{"compound": "PdAu", "system": "(11-20) film, about 7 Å thick ({110} on the underlying cubic axes), with Pt for the outermost Pd", "method": "DFT-PBEsol", "work function Φ [eV]": 5.20}